Computed values

According to PET-MAD-S 1.6 (machine-learned potential), AlGa₃In₂P₆ [P4̄m2] (remark: without LO-TO splitting) has a highest Γ-point phonon frequency of 447 cm^-1.
At the r²SCAN level, L1₁-ordered CuPt (under biaxial strain of +3% in the (112̄0) plane) shows a lowest optical-branch frequency at the BZ center (negative for an imaginary mode) of 93.75 cm^-1.
At the MACE-MPA-0 (machine-learned potential) level, Pd₃Se₂ [R32] shows an elastic modulus C44 of 14.17 GPa, an isotropic Poisson ratio (VRH) of 0.367, a longitudinal wave velocity of the polycrystalline aggregate of 3.316 km/s, a transverse sound velocity v_t of the polycrystalline aggregate of 1.521 km/s and a Debye temperature from elastic wave velocities of 189.8 K.
At the r²SCAN level, C₃Ge₂Zr [Imm2] shows a density of 5.607 g/cm³, a mean nearest-neighbour distance of 2.016 Å, a cell parameter a of 3.334 Å, a b-axis lattice constant of 10.23 Å, a lattice parameter c of 4.734 Å and an avg. NN distance at the Ge site (4 neighbors) of 2.003 Å.
At the GGA-PBEsol level, CdMg₂Se₅Zn₂ [I4̄m2] (in the Mg₂CdZn₂S₅ lattice) shows a lowest optical-branch frequency at the BZ center (negative for an imaginary mode) of -30.38 cm^-1, a ⟨ε_∞⟩ of 6.163, a polarization-averaged long-wavelength refractive index of 2.483 and a birefringence (n_e − n_o) of -0.022.
At the GGA-PBEsol level, Ag₄Al [I4/m] shows a V/N of 16.3 Å^3/atom.
According to r²SCAN, Cl₆Na₂PbSn [R3] has a V/N of 28.7 Å^3/atom.
At the r²SCAN level, Ag₂PtY₃ [P4/mmm] shows an average DOS within approximately ±0.4 eV of the Fermi level of 0.649 states/eV per atom and a highest Gamma-point phonon wavenumber of the calculated cell of 175.1 cm^-1.